Simulation summary

formula; case; theory; ligand N–Ru Wiberg bond order; WBI_min(Ru–OH2); largest Wiberg index between ruthenium and any aqua ligand
aqueous [Ru(NO2)(H2O)5]²⁺; "octahedral, doublet, ligand bound by 1 N; ligand, in any protonation state: nitrite"; ωB97M-V/SMD//B3LYP-D4 with no outer waters; 0.56; 0.23; 0.41